Computed values

| Compound | System | Functional | Remark | Result |
|---|---|---|---|---|
| cadmium telluride | rhenium incorporated on the cadmium sublattice, net spin moment: 4 μB for charge +1, 5 μB for charge 0, metastable defect configuration for charge +1 | HISS + one-dimensional multiphonon theory with HSE06 coupling | from an extrapolated curve; such values missed their lab check badly, and real capture can be far faster | hole trapping cross-section at 300 K, direct multiphonon mechanism, trap charge 0 before capture 5.3e-15 cm² |
| silicon | complex formed by a fluorine interstitial and zinc at a substitutional site, overall spin moment 1 μB when the defect charge is 0, 0 μB when it is -1 | r2SCAN + one-dimensional multiphonon theory with HSE06 coupling | the carrier changes its orbital on the way; from an extrapolated curve; other routes probably dominate; such values missed their lab check badly, and real capture can be far faster | direct NMP electron capture cross section, 300 K, charge state 0 5.3e-18 cm² |